Computed values

Compound & System & Functional & Remark & Result \\
\hline
bare SnO$_2$(110) in the rutile structure & band of the antisymmetric Sn-O stretch of O bonded to Mo and three Sn (the higher in wavenumber of 2 such; one mode per cell) at the reacting site after the step MoO2Cl2 → MoO2Cl* + Cl*, cell covering 1.3 square nanometres & rev-vdW-DF2 & the product may have lower forms & mean length of the stretching bonds 2.111 Å \\
Q³ α-cristobalite SiO$_2$(101) surface (4.9 SiOH nm⁻²) & band of the symmetric C-H stretch of CH3 bonded to Ga (2 modes per cell) at the reacting site after the step O-SiMe3* + GaMe3 → O-GaMe2* + SiMe4 (earlier: SiMe3(NMe2) binds at O-H and loses NMe2 as HNMe2), cell covering 1.6 square nanometres & rev-vdW-DF2 & the product may have lower forms & mean length of the stretching bonds 1.100 Å \\
β-Si$_3$N$_4$(0001) (NH$_2$: 6.0 nm⁻², NH: 6.0 nm⁻²) & band of the N-H stretch of hydrogen-bonded NH bonded to two Si (one mode per cell) at the reacting site after the step N-H* + HfI4 → N-HfI3* + HI, cell covering 1.5 square nanometres & PBEsol & the product may have lower forms & mean length of the stretching bonds 1.061 Å \\
4H-SiC(0001) surface with each topmost Si atom terminated by one OH group & band of the antisymmetric C-H stretch of CH3 bonded to N (the higher in wavenumber of 2 such; 4 modes per cell) at the reacting site after the step O-H* + Hf(NMe2)4 → O-Hf(NMe2)3* + HNMe2, cell covering 1.0 square nanometres & rev-vdW-DF2 & an idealized termination; the product may have lower forms & mean length of the stretching bonds 1.102 Å \\
Rh(111) with no preadsorbed species & band of the symmetric C-H stretch of CH2 bonded to C and Zn (mixed with the antisymmetric C-H stretch of CH3 bonded to C; one mode per cell) at the reacting site after the step ZnEt2 → ZnEt* + Et*, cell covering 1.0 square nanometres & rev-vdW-DF2 & the product may have lower forms & mean length of the stretching bonds 1.103 Å \\
bare monoclinic WO3(001) & band of the symmetric Hf-Cl stretch of Cl bonded to Hf (one mode per cell) at the reacting site after the step HfCl4 → HfCl3* + Cl*, 1.1 nm² cell & r²SCAN+rVV10 & the product may have lower forms & mean length of the stretching bonds 2.301 Å; Cartesian force constant between the bond's two atoms (along the bond) 16.0 eV/Å² \\
(2×2)-O/Ru(0001), 0.25 ML in hcp hollow sites & band of the Hf-O stretch of O bonded to Hf and two Ru (one mode per cell) at the reacting site after the step HfCl4 → HfCl3* + Cl*, cell covering 1.0 square nanometres & PBEsol & the product may have lower forms & mean length of the stretching bonds 1.957 Å \\
O/Ir(111) at θ = 1/4 ML, fcc hollow sites, (2×2) & band of the C-C stretch of CH2 bonded to C and Ir (one mode per cell) at the reacting site after the step Ru(EtCp)2 → C14H17Ru* + H* (Ru(EtCp)2 dissociates at a C-H bond of an ethyl's CH3), cell covering 1.0 square nanometres & r²SCAN+rVV10 & the product may have lower forms & mean length of the stretching bonds 1.525 Å; Cartesian force constant between the bond's two atoms (along the bond) 16.6 eV/Å²; share of the named motion in the band 76 % \\
hydroxylated (001) surface of monoclinic HfO$_2$ with 7.6 bridging OH groups per nm² & band of the antisymmetric Hf-O stretch of O bonded to two Hf and Mo (mixed with the skeletal bend at Mo bonded to Cl and five O; skeletal bend at Hf bonded to seven O; one mode per cell) at the reacting site before the step O-H* + O-MoO2Cl* → (O)2MoO2* + HCl (earlier: MoO2Cl2 binds at O-H and loses Cl as HCl), cell covering 1.1 square nanometres & r²SCAN+rVV10 & - & mean length of the stretching bonds 2.047 Å; Cartesian force constant between the bond's two atoms (along the bond) 7.8 eV/Å² \\
a-InGaZnO$_4$ terminated by OH at an areal density of 6.9 nm⁻² & band of the O-H stretch of hydrogen-bonded OH bonded to two Zn (one mode per cell) at the reacting site before the step O-H* + O-AlMe2* → (O)2AlMe* + CH4 (earlier: AlMe3 monomer binds at O-H and loses Me as CH4), cell covering 1.2 square nanometres & PBEsol & one small patch, and a learned potential made the glass & mean length of the stretching bonds 0.995 Å \\
(2×1)-O on Mo(110), 0.5 ML, threefold hollow adsorption & band of the symmetric Mo-O stretch of O bonded to three Mo (8 modes per cell), cell covering 1.1 square nanometres & PBEsol & - & mean length of the stretching bonds 2.042 Å \\
hydroxyl-terminated α-Al$_2$O$_3$(0001) (15.3 μ-OH/nm²) & band of the Mo-Cl stretch of Cl bonded to Mo (3 modes per cell) at the reacting site after the step O-H* + MoCl5 → O-MoCl4* + HCl, cell covering 1.4 square nanometres & rev-vdW-DF2 & the product may have lower forms & mean length of the stretching bonds 2.342 Å \\
bare W(110) & band of the Ru-C stretch of C bonded to O, Ru and two W (the lower in wavenumber of 2 such; one mode per cell) at the reacting site after the step Ru(dmbd)(CO)3 → Ru(dmbd)(CO)2* + CO* (dmbd = 2,3-dimethylbutadiene), 1.1 nm² cell & PBEsol & the product may have lower forms & mean length of the stretching bonds 1.944 Å \\
bare hexagonal La2O3(0001) & band of the La-O stretch of O bonded to Hf and two La (mixed with the Hf-Cl stretch of Cl bonded to Hf; one mode per cell) at the reacting site after the step HfCl4 → HfCl3* + Cl*, 1.2 nm² cell & r²SCAN+rVV10 & other bonds also changed, which the equation doesn't show; the product may have lower forms & mean length of the stretching bonds 2.536 Å; Cartesian force constant between the bond's two atoms (along the bond) 1.3 eV/Å² \\
otherwise H-covered Si(110) & band of the Si-C stretch of CH3 bonded to Si (one mode per cell) at the reacting site after the step Ga(CH3)3(g) → Ga(CH3)2* + CH3* (at two bonded surface atoms (bare Si and bare Si)), 1.3 nm² cell & rev-vdW-DF2 & the product may have lower forms & mean length of the stretching bonds 1.904 Å \\
uncovered GaN(10$\bar{1}$0) surface & band of the antisymmetric Ga-N stretch of NH bonded to three Ga (2 modes per cell) at the reacting site after the step H2O(g) → OH* + H* (at two bonded surface atoms (bare Ga and bare N)), cell covering 1.3 square nanometres & PBEsol & the product may have lower forms & mean length of the stretching bonds 1.946 Å \\
bare AlN(10$\bar{1}$0) & band of the C-H stretch of CH3 bonded to N (the 4th highest in wavenumber of 6 such; 2 modes per cell) at the reacting site after the step Hf(NMe2)4 → Hf(NMe2)3* + NMe2*, cell covering 0.9 square nanometres & PBEsol & the product may have lower forms & mean length of the stretching bonds 1.109 Å \\
clean Si$_{0.25}$Ge$_{0.75}$(001)-2×1 & band of the Si-H stretch of SiH bonded to two Ge and Si (one mode per cell) at the reacting site after the step PH3(g) → PH2* + H* (at the two atoms of one dimer (bare Si and bare Si)), cell covering 2.5 square nanometres & rev-vdW-DF2 & the product may have lower forms & mean length of the stretching bonds 1.505 Å \\
clean 2×1-reconstructed Ge(001) surface & band of the Ge-H stretch of GeH bonded to three Ge (one mode per cell) at the reacting site after the step SiH2Cl2(g) → SiHCl2* + H* (at the two atoms of one dimer (bare Ge and bare Ge)), cell covering 2.6 square nanometres & rev-vdW-DF2 & the product may have lower forms & mean length of the stretching bonds 1.561 Å \\